{"compound": "LaTlOSe2", "space_group": "Aem2", "method": "GGA-PBEsol", "E_form [eV atom⁻¹]": -1.6}
{"compound": "Cu8Ge", "space_group": "I4/mmm", "method": "vdW-DF-cx", "E_form [eV atom⁻¹]": 0.0}
{"compound": "LaLuNb2S8", "space_group": "I-4", "method": "PET-OMAD-S (machine-learned potential)", "E_form [eV atom⁻¹]": -1.2}
{"compound": "ordered W0.125Mo0.875", "space_group": "I4/mmm", "method": "PET-OMat-S (machine-learned potential)", "E_form [eV atom⁻¹]": 0.0}
{"compound": "BaLaFeO4", "space_group": "I4mm", "method": "HSE", "E_form [eV atom⁻¹]": -2.7}
{"compound": "ordered Hf0.5Zr0.5Mo2", "space_group": "F-43m", "method": "MACE-MPA-0 (machine-learned potential)", "E_form [eV atom⁻¹]": -0.2}
{"compound": "AgAsSe", "space_group": "P-3m1", "method": "LDA", "remark": "doubtful: it includes the strain energy of another functional's geometry", "E_form [eV atom⁻¹]": 0.1}
{"compound": "MgAs2O6", "space_group": "C2/m", "method": "RPA@r2SCAN", "E_form [eV atom⁻¹]": -1.7}